* Ga [Cmce], (010) surface, 15.5 Å film: optB86b-vdW (remark: doubtful) near-Fermi-level density of states (DOS, window half-width ≈ 0.2 eV) 0.510 states/eV per atom